formula	system	method	remark	¹⁷O quadrupolar coupling constant C_Q [MHz]
amorphous InGaZnO4 of low density (4.75 g/cm³)	O atom (bonded to 2 In, 1 Ga and 1 Zn; 2.56 Å from the defect) at interstitial H (charge +1; as a hydroxyl; nearest metals In at 2.5 Å, In at 2.5 Å, Zn at 2.6 Å, In at 2.7 Å and In at 2.7 Å)	HSE06 on r2SCAN geometries	such values missed their lab check; a learned potential made the glass	3.68